Computed values

## InGaZnO$_4$ (amorphous, low density, 5.24 g/cm³), Ga atom (bonded to 4 O at 1.81 to 1.91 Å), defect-free, quenched sample 2
LAK on r²SCAN geometries results
remark: such values missed their lab check; a learned potential made the glass
C_Q (e²qQ/h) of ⁷¹Ga: 21.1 MHz